First-principles data

1. α-cristobalite SiO2(101) with 4.9 NH2 per nm², Si atom (in Cl5Si2; bonded to 3 Cl and Si) of the adsorbed product of the step N-H* + Si2Cl6 → N-Si(SiCl3)Cl2* + HCl (SiCl3 = trichlorosilyl), coverage 0.61 per nm²: HSE06 ΔSCF on r2SCAN+rVV10 geometries (remark: not checked against measurements; one of several forms of this termination; the surface is metastable, as it has a lower form; the product may have lower forms) Si 2p3/2 binding energy shift relative to Si bonded to 3 Cl and Si in gas-phase Si₂Cl₆ -1.64 eV